At the HSE06 hybrid DFT level, interstitial-type H defect near the interface of a monoclinic HfO2(001) layer on non-crystalline SiO2 (0.2 Å into the amorphous SiO2 from interface 2, bonded to 1 O at charge +2, bonded to 1 Hf + 1 Si at charge -1) (remark: one site in one model; this method missed its lab check) shows a transition level above valence band of monoclinic HfO2 (+1/-1) of 4.19 eV, a transition level below conduction band of monoclinic HfO2 (+1/-1) of 1.49 eV, a transition level above valence band of amorphous SiO2 (+1/-1) of 4.80 eV and a transition level below conduction band of amorphous SiO2 (+1/-1) of 2.67 eV.